Computed values

Within DFT (r2SCAN), alpha-tungsten monoboride is found to have an average phonon frequency of the W atoms of 162 1/cm and an average phonon frequency of the B atoms of 576 1/cm.
Within DFT (r2SCAN), F5 Y1 Zn1 in No. 15 is found to have a root mean square displacement (RMSD) of Y along the crystallographic a axis at 298 K of 0.074 angstrom, a u_rms(Y) along b at 298 K of 0.082 angstrom, an rms thermal displacement of Y atoms parallel to c at 298 K of 0.080 angstrom, a root mean square displacement (RMSD) of Zn along the crystallographic a axis at 298 K of 0.080 angstrom, a u_rms(Zn) along b at 298 K of 0.090 angstrom and an rms thermal displacement of Zn atoms parallel to c at 298 K of 0.087 angstrom.